First-principles data

PBEsol on r2SCAN geometries predicts that sp²-bonded amorphous BN with a single Sc interstitial (energetically preferred site of each cell, arithmetic mean over cells) (remark: not checked against measurements; the glass is a bond-switching model; the guest binds to a flaw of the glass in some cells; an electronic state is unsure; charge or spin leaves the guest in some cells; this method may prefer other sites; inside a band) has a (2+/+) defect level above the top of the valence band of -0.24 eV.
harmonic transition-state theory on RPBE//rev-vdW-DF2 gives WO2Cl2* dissociation into WO2Cl* and Cl* on the Si-terminated (112) surface of tetragonal WSi2 with 18.5 preadsorbed W atoms per nm² (slab cell with a surface area of 1.24 nm²) (remark: the surface itself rearranges; the layer is metastable; may be too fast, as any rise to the separated fragments isn't counted) a log10 of the reactive sticking coefficient at 300 °C of 0.0.
PBE0-D3(BJ)//ωB97X-D3(BJ) gives the gas-phase ligand exchange MoH2(EtCp)2 + SiH3N(CH3)2 → MoH(N(CH3)2)(EtCp)2 + SiH4 (remark: not checked against measurements) a heat of reaction ΔH at 298 K of 79.4 kJ/mol.
HSE06 predicts that sulfur on the carbon site next to magnesium on the silicon site in 4H-SiC (space group P63mc, hexagonal) (ground-state configuration in each charge state) (remark: not checked against measurements) has a formation energy change ΔE_form at the VBM for defect charge +1 and a -1.5% hydrostatic change in cell volume of 336 meV, a formation energy change ΔE_form at the VBM for defect charge +1 and a +1.5% hydrostatic change in cell volume of -331 meV, an E_form(ε_biax = -2%) − E_form(ε_biax = 0), (001) plane, q = +1, E_F = E_V of 1010 meV, an E_form(ε_biax = +2%) − E_form(ε_biax = 0), (001) plane, q = +1, E_F = E_V of -843 meV, a strain-induced shift in formation energy for the lowest-energy defect orientation, uniaxial stress along [100], -1% strain, q = +1, E_F = E_VBM of 223 meV and a strain-induced shift in formation energy for the lowest-energy defect orientation, uniaxial stress along [100], +1% strain, q = +1, E_F = E_VBM of -187 meV.
DD-PBE0 on HSE06 geometries gives gold on the tin site in rutile SnO2 (space group P42/mnm, tetragonal) (charge 0, spin 1/2, about C2h symmetry, nucleus: Au with 6 O at 2.01 to 2.20 Å, part of the defect and with the most spin) a N↑ − N↓ in the atom's Voronoi cell of 0.418 electrons.
transition-state theory on r2SCAN+rVV10 predicts that the reaction H2(g) + Cl* → H* + HCl(g) (exchange with a surface group; the molecule's H atom bonds to the surface group's Cl atom, and the rest of the molecule stays on the surface) at a surface In atom at the trench's edge on β2(2×4) InAs (001) slab with an otherwise bare surface (H on an adjacent As, 2.96 nm² surface cell) (remark: not checked against measurements; the products lie above the transition state) has a log10 r (r in s⁻¹ per free site), from the gas phase at 1 Torr and 400 °C of -3.9, a log10 r (r in s⁻¹ per free site), from the gas phase at 1 Torr and 550 °C of -2.6 and a log10 r (r in s⁻¹ per free site), from the gas phase at 1 Torr and 700 °C of -1.6.
transition-state theory on rev-vdW-DF2//r2SCAN+rVV10 predicts that the reaction Mg-O-H* + AlMe3 → Mg-O-AlMe2* + CH4 (next cycle's ligand exchange; following O-H* + MgCp2 → O-Mg(C5H5)* + CpH and then O-Mg(C5H5)* + H2O → O-Mg(OH)* + CpH; the grafted Mg is bonded to two O and one OH of the surface) on low-cristobalite SiO2(101) carrying 4.9 single (Q³) SiOH groups per 100 Å² (A_cell = 1.63 nm²) (remark: r2SCAN+rVV10 missed its lab check on barriers; other bonds change too; the reference surface relaxed to a lower form; the starting fragment isn't quite the equation's; the surface rearranged as it relaxed) has a log10(k_f/s⁻¹) at 100 °C starting from the adsorbed pre-reaction complex of -0.6, a log10(k_f/s⁻¹) at 200 °C starting from the adsorbed pre-reaction complex of 2.2, a log10(k_f/s⁻¹) at 300 °C starting from the adsorbed pre-reaction complex of 4.1 and a log10(k_f/s⁻¹) at 400 °C starting from the adsorbed pre-reaction complex of 5.4.
DD-PBE0 on HSE06 geometries predicts that tin on the hafnium site next to calcium on the hafnium site in baddeleyite-type HfO2 (charge -1, spin 1/2, about C1 symmetry, nucleus: Hf with 7 O at 1.98 to 2.32 Å, 2.09 Å from the atom with the most spin) (remark: this charge is never the stable one) has a N↑ − N↓ in the atom's Voronoi cell of -0.014 electrons.
ωB97X-D3(BJ) predicts that the gas-phase abstraction reaction of Ga(C2H5)3 with CF3 to give Ga(CH3CH)(C2H5)2 and CHF3 has an entropy of reaction at 298 K and 1 bar of 5.7 J/(mol K) and a reaction zero-point energy change ΔE_ZPE of 1.2 kJ/mol.
RPBE//rev-vdW-DF2 gives SiH(CH3)2(a) → Si(CH3)2(a) + H(a) on the Pt(111) facet (remark: not checked against measurements) a reaction energy with each species adsorbed separately of -0.99 eV.
r²SCAN predicts that cleavage along the (10-10) plane of MoP (space group P-6m2, hexagonal) (WC-type) (remark: this method missed its lab check; r2SCAN probably overstates the clean faces' magnetism; leaves out plastic flow and lattice trapping) has a lowest mode-I Griffith critical stress intensity K_G among all crack-front directions of 1.15 MPa m^0.5 and an ideally brittle (Griffith) mode I toughness, maximised over crack front orientation of 1.23 MPa m^0.5.
rev-vdW-DF2 gives the reaction Ru(acac)3* → Ru(acac)2* + acac* on Ru(10-15) precovered with 5.9 CO per nm² (1.69 nm² cell, acac: acetylacetonate) a transition-state Ru–O bond length for the bond being broken of 2.80 Å, a rigid-slab imaginary frequency at the first-order saddle point, given as a positive number of 67 cm^-1, a total net Bader charge of the adsorbed species in the TS geometry of -1.01 e and a ZPE correction to the forward barrier of 0.02 eV.
HSE06 gives ruthenium on the magnesium site in MgAl2O4 spinel a lowest thermodynamically stable charge state of -1 e.
ωB97M-V/SMD//B3LYP-D4 with no outer waters predicts that the aqueous species Ni(NH3)5(H2O)³⁺ (spin-1/2 octahedral complex) has a lowest Wiberg bond order from Ni to ammonia of 0.29, a highest Wiberg bond index between Ni and coordinated NH3 of 0.40 and a Ni–OH2 Wiberg bond index of 0.13.
r2SCAN on HSE06 geometries gives zirconium on the yttrium site next to fluorine on the oxygen site in cubic Y2O3 (charge -1, spin 1/2, on the Y site with 6 O at a mean 2.28 Å, about C1 symmetry, nucleus: O with 4 Y at 2.23 to 2.28 Å, 4.06 Å from the atom with the most spin) (remark: in a test radical the isotropic part was over 25% off the all-electron value) a ¹⁷O isotropic hyperfine coupling constant of -16.1 MHz and an anisotropic ¹⁷O hyperfine coupling constant b (A∥ = a + 2b) of -3.68 MHz.
HSE06-D3(BJ)//r2SCAN+rVV10 gives the reaction NH3(g) → NH2* + H* (dissociative adsorption; NH2 goes to the Ga atom and H to the N atom) at two bonded surface atoms (bare Ga and bare N) on GaN (10-10) (clean, 1 Mg in nearest like top-layer site not bonded to reaction site) (in-plane supercell area 1.32 nm²) (remark: not checked against measurements; the adsorbed state is at another site) an adsorption energy before reaction (negative if bound) of -1.58 eV.
PBE0-D3(BJ) on r2SCAN+rVV10 geometries gives the reaction As-Se + H2 → As-H + H-Se of one molecule with one As-Se bond in As2Se3 glass (at one 2.46 Å bond picked as typical, with the attacked As bonded to 3 Se, and the leaving Se to 1 Se and 1 As at an angle of 108° to the bond) (remark: not checked against measurements; a learned potential made the glass) an initial-state energy (molecule next to the bond) referenced to the free gas and the bare glass of 0.38 eV.
rev-vdW-DF2 gives the transition state for diffusion of F into the Ni-terminated δ-Ni2Si(100) surface (axes b < a < c, the most weakly bound atom of an adsorbed layer of 9.6 F atoms/nm² (5 per cell), with the others left on the surface, between its most stable site on the surface and that up to 2.15 Å deep) (remark: the layer reconstructs the surface, and other reconstructions may be lower; the saddle leads to a state with another adatom moved) a largest atomic displacement in the host lattice caused by all the cell's fluorine atoms together of 1.22 Å and a lattice distortion energy of the host per cell, induced by all F atoms together of 2.46 eV.
r²SCAN gives hydrogen at an interstitial site next to nitrogen on the oxygen site in rhombohedral perovskite LaAlO3 (charge 0, C1 symmetry, local vibrational mode: the highest of 2, mainly a stretch of N-H) a single-mode anharmonic fundamental ν_01 of 3429 cm^-1, an anharmonic wavenumber of the first overtone of 6708 cm^-1, an anharmonically corrected fundamental band position after H-to-D exchange of 2528 cm^-1, a hydrogen-to-deuterium ratio of anharmonic vibrational wavenumbers of 1.356 and a relative frequency shift due to anharmonicity Δν_anh/ν_harm of -4.1 %.
rev-vdW-DF2 on r2SCAN+rVV10 geometries gives the reaction Se-Se + H2S → Se-SH + H-Se of one molecule with one Se-Se bond in GeSe2 glass (one bond chosen as typical (2.35 Å), attacked Se coordinated by 1 Se and 1 Ge, leaving Se by 1 Se and 1 Ge, angle to the bond 94°) (remark: the same calculation in r2SCAN+rVV10 missed its lab check on reaction energies; a learned potential made the glass) a reaction energy ΔE referenced to the isolated molecule and the bare glass, negative if favorable of -0.02 eV.
GGA-PBEsol gives sodium on the gallium site in zinc-blende GaSb (q = -2, off-site relaxation to a geometry resembling Na_i + neighboring vacancy) (remark: from a small supercell, whose images affect the defect strongly) a sodium–gallium separation (3 closest Ga atoms neighbouring Na or its initial position) of 2.89 Å, a sodium–antimony separation (3 closest Sb atoms neighbouring Na or its initial position) of 2.90 Å, a distance r(Na–Sb) to the 4th–6th closest Sb (counting the neighbours of Na and those of its starting position) of 3.19 Å and an interatomic distance between Na and the 7th nearest of the antimony atoms neighboring it or its starting position of 4.50 Å.
HSE06 gives germanium on the aluminum site next to carbon on the aluminum site in α-Al2O3 (ground-state configuration in each charge state) (remark: not checked against measurements) a relaxation volume at charge +1, Fermi level at the top of the valence band of 0.4 Å³ and a relaxation volume (charge state +1, electron reservoir at the CBM) of 8.6 Å³.
r2SCAN+rVV10 on rev-vdW-DF2 geometries gives an ordered monolayer of the phosphonic acid C11H25O3P (R-PO(OH)2 → RPO3H* + ½ H2, R = undecyl) on pristine Ag(111) (remark: not checked against measurements; a small difference, which magnifies errors) a ΔE per added molecule (3.47 → 3.97 molecules/nm², ΔE < 0 favorable) of -2.8 eV and a ΔE per added molecule (3.97 → 4.63 molecules/nm², ΔE < 0 favorable) of -2.0 eV.
r2SCAN+rVV10 gives the etch step *PH2 + *PH → *P + PH3(g) (PH3 forming from PH2 and a neighbouring PH; once the site has reacted with 3 HCl) on unpassivated InP(110) surface (1.47 nm² slab cell) (remark: the reference surface relaxed to a lower form; the saddle covers only a later part of the step) a QTAIM charge of the reacting H atom in the transition state of 0.09 e.